DFT results

| formula | space group | system | functional | computed electronic band gap [eV] |
|---|---|---|---|---|
| Na1 Nd1 O2 (001) surface | I4<sub>1</sub>/amd, #141 | 5.3 Å thin film | PBEsol+SOC | 0.00 |
| Ba1 Br1 H1 O1 | Pnma, #62 | - | PBEsol+D3 | 4.16 |
| Ca1 Hf1 O3 (11-20) surface | R-3, #148 | 11.0 Å thin film | hybrid DFT (HSE06) | 5.31 |
| Al1 Ga1 Mg4 Pd2 (11-20) surface | P-6m2, #187 | 10.9 Å thin film | DFT (r2SCAN) | 0.00 |